Computed values

crystal; case; theory; remark; surface energy [J/m2]
β-tin nitride; (0001) face, 8.6 Å thick layer; LDA; doubtful: it includes the strain energy of another functional's geometry; 1.83